## C8H6F3NO (P-1), at 4.5 GPa
rVV10 results
calculated minimum vertical band gap: 2.956 eV

## TiAgNiGa (F-43m)
RPA@r2SCAN results
ΔHf: -0.22 eV/atom

## Ti2SiCrC4 (P3m1)
hybrid DFT (HSE06) results
lowest optical phonon frequency at Γ (imaginary shown as negative): 98.58 cm^-1

## ZnTiN2 (I41/amd)
PET-MAD-S 1.6 (machine-learned potential) results
bulk modulus K: 203 GPa

## ordered Hf0.75Ti0.25SSe (P-3m1), +1.5% biaxial strain in the (0001) plane
r2SCAN+D3(BJ) results
average volume per atom: 23.4 A^3/atom

## CaTiF6 (R-3m)
hybrid DFT (HSE06) results
a: 7.005 Å
lattice parameter c: 6.945 Å
density: 3.408 g/cm3
nearest-neighbor distance averaged over all atoms: 1.947 Å

## Ba3Ag3Cd2InGe6 (F222)
DFT (r2SCAN) results
a: 6.568 Å
unit-cell edge length b: 11.21 Å
lattice parameter c: 19.66 Å
density: 6.934 g/cm3
nearest-neighbor distance averaged over all atoms: 2.826 Å
shortest bond length from In to its first coordination sphere: 2.788 Å

## MoAsP (Pca21)
DFT-PBEsol results
average volume per atom: 15.5 A^3/atom